Calculated properties

Within transition-state theory on optB88-vdW//r²SCAN+rVV10, H2 adsorbed on a full inhibitor layer of hexanethiol (bound by HexSH → C6H13* + S* + ½ H2; 2.6 per nm²) on bare Mo(110) (1.54 nm² cell) (remark: r2SCAN+rVV10 missed its lab check on layers' densities and losses) is found to have a Arrhenius activation energy of molecular desorption (250 °C) of 0.03 eV, a log10 of the rate constant of molecular desorption in s⁻¹ (150 °C) of 12.0, a log10 of the rate constant of molecular desorption in s⁻¹ (250 °C) of 12.1, a log10 of the rate constant of molecular desorption in s⁻¹ (350 °C) of 12.1 and a log10 of the rate constant of molecular desorption in s⁻¹ (450 °C) of 12.1.

Within r2SCAN, a substitutional Er impurity at the Si site in beta-silicon nitride (remark: this charge state isn't settled) is found to have a Bader charge of the Er atom (defect charge +2) of 2.05 e and a Bader charge of the Er atom (defect charge +1) of 2.03 e.

the gas-phase dissociative electron attachment e⁻ + GeH2Ph → GeH2 + Ph⁻ was studied in B2GP-PLYP-D3(BJ)//ωB97X-D3(BJ) (remark: not checked against measurements), where its thermochemical threshold energy at 0 K equals 1.69 eV.

Within r²SCAN+rVV10, a free-standing (110) film of 10 cation layers cut from rock salt (Fm-3m) MgO (at -2% biaxial strain, bare) (remark: not checked against measurements; rough) is found to have an energy of a triplet state above the singlet of 3.9 eV.